Simulation summary

| Compound | Symmetry | Theory | Remark | Volume [Å3/atom] |
|---|---|---|---|---|
| rhombohedral chromium tin sulfide (CrSnS2) | R-3m | r2SCAN | not the ground state | 21.1 |
| monoclinic Cu-Sn compound Cu3Sn4 | C2/m | PBEsol | - | 19.7 |
| monoclinic gold thallium bromide (AuTlBr4) | C2/m | r2SCAN+rVV10 | - | 32.4 |
| monoclinic cesium rubidium potassium fluoride (Cs2RbKF4) | P2/m | PET-MAD-S 1.6+D3(BJ) (machine-learned potential) | - | 23.3 |